DFT results

When W4Mo4Re3Si22 (C2/m) is calculated with DFT (r2SCAN), the volume is 13 Å³ per atom.

When ZnMn2O3 (C2/m) is calculated with DFT (r2SCAN), the volume is 10 Å³ per atom.

When Ag11V12O36 (Cm) is calculated with DFT (r2SCAN), the volume is 13 Å³ per atom.

We ran hybrid DFT (HSE06) on Na2GaRhSe4 (P2/m) and found that its volume is 22 Å³ per atom.